DFT results

formula; symmetry; case; method; remark; result
the Σ83 (735)[11-2] symmetric tilt grain boundary in fluorite CoSi2; -; -; RPBE; "not checked against measurements; may include another fault beside the boundary; a lower structure may exist; may depend on the cell's size"; grain-boundary energy, γGB 0.979 J m⁻²
InGaZnO4:W (R3m, 11.1% substitution on the In site, [W] = 1.4×10²¹ cm⁻³); -; layered Ga/Zn ordering, periodically repeated neutral impurities of Cs symmetry, r2SCAN lattice of the pure host crystal, spin-orbit coupling not included; r2SCAN; "not checked against measurements; its carriers are neither clearly free nor bound"; "energy shift of the top of the valence band on doping, with the cores of the host atoms lined up -0.002 eV; valence-band-edge spectral weight after doping 99 %; atom-projected weight of W at the valence band edge EV 0.1 %; exchange splitting of the valence band maximum (minority minus majority spin) 0.002 eV; dopant-induced CB edge shift (host-core reference) 0.030 eV; unfolded spectral weight of the conduction band minimum 90 %"
trigonal platinum dibismuthide; P31m; r2SCAN-optimized geometry; r2SCAN+SOC + Boltzmann transport with a constant relaxation time; "the same calculation in r2SCAN missed its lab check on Hall coefficients for a constant mean free path; without dispersion, so weakly bound layers or chains may lie too far apart"; "ordinary low-field Hall coefficient RH for B ∥ a at 295 K (negative for electrons) -5.51 ×10⁻¹⁰ m³/C; initial slope dρ_H/dB of the ordinary Hall resistivity at 295 K for B ∥ c (negative if electron-like) 12.1 ×10⁻¹⁰ m³/C; ordinary Hall coefficient R0 in the weak-field limit at 295 K, averaged over directions (negative for electron-like carriers) 0.348 ×10⁻¹⁰ m³/C"
monoclinic HfO2; P21/c; As on Hf's site, net spin 0 μB at charge -3 and 1 μB at charge -4; r2SCAN; "one charge is never the lowest (negative U); the same atoms are lower as another defect; it has rearranged away from the named sites; one charge would lose its carrier to a band; this method missed its lab check"; "(3-/4-) CTL above the VBM 4.78 eV; (3-/4-) CTL below the CBM -0.19 eV"